solute Si atom at the [001] symmetric tilt CSL boundary Σ17(410) in fcc Cu, substitutional at a Cu site 1.1 Å from the GB plane, one solute per 0.79 nm² by r2SCAN meta-GGA (remark: this method missed its lab check) → impurity segregation energy with respect to the substitutional position in bulk Cu (negative = attractive) -0.33 eV